Crystal	Symmetry	Functional	Remark	Result
NbW3Rh4Ni8	I4/mmm	MACE-MPA-0 (machine-learned potential)	-	polycrystalline transverse sound velocity 2.977 km/s; θD^el 421.5 K
Mg₂Hg₆SeSTe₆	Pm, no. 6	PBEsol+D3	doubtful: it includes the strain energy of another functional's geometry	E_form -0.3 eV per atom